Q: What does TASK give for N_O defect near the interface between amorphous Al₂O₃ and the amorphous InGaZnO₄ beneath it (5.2 Å into the amorphous Al2O3 from interface 2, at a site bonded to 3 Al) (remark: one site in one model; shallow levels aren't counted; a nearby site is lower; a lower state of another sort isn't counted; includes a wider rearrangement of the stack; a more oxidized form may be more stable)?
A: The stable charge with the Fermi level at the VBM of amorphous InGaZnO4 is 5 e and the stable charge with the Fermi level at the CBM of amorphous InGaZnO4 is -1 e.

Task: estimate the TASK result for the O interstitial at the a-SiO₂/a-InGaZnO₄ interface, structural model 2 (4.0 Å into the amorphous InGaZnO4 from interface 2, bonded to 2 In + 1 Zn at charge +2, bonded to 2 In + 1 Zn at charge -2) (remark: one site in one model; shallow levels aren't counted; the defect moves or rebonds away from this site).
Answer: stable charge with the Fermi level at the VBM of amorphous InGaZnO4 1 e and stable charge with the Fermi level at the CBM of amorphous InGaZnO4 -2 e

Q: What does TASK give for C_O defect near the interface between amorphous HfO₂ and the amorphous InGaZnO₄ beneath it (3.1 Å into the amorphous InGaZnO4 from interface 1) (remark: one site in one model; shallow levels aren't counted; includes a wider rearrangement of the stack; its depth differs with its charge)?
A: The stable charge with the Fermi level at the VBM of amorphous InGaZnO4 is 6 e and the stable charge with the Fermi level at the CBM of amorphous InGaZnO4 is 2 e.